formula  space group  system  method  remark  initial-state Si 2p core-level binding-energy shift relative to the perfect crystal, averaged over 3 atoms 2.5 Å from the defect center [eV]  initial-state Si 2p core-level binding-energy shift relative to the perfect crystal, averaged over 2 atoms 3.2 Å from the defect center [eV]  initial-state Si 2p core-level binding-energy shift relative to the perfect crystal, averaged over 2 atoms 3.6 Å from the defect center [eV]  initial-state Si 2p core-level binding-energy shift relative to the perfect crystal, averaged over 2 atoms 3.8 Å from the defect center [eV]
4H-silicon carbide  #186  complex of boron incorporated on the carbon sublattice and beryllium incorporated on the silicon sublattice, 4H structure, net charge -1, at the C position with 4 Si atoms 1.89 Å away and the Si position with 4 C atoms 1.89 to 1.90 Å away  r²SCAN  such values missed their lab check; the frozen core may make Si's shifts 10 to 20% too large  -0.89  -0.52  -0.48  -0.40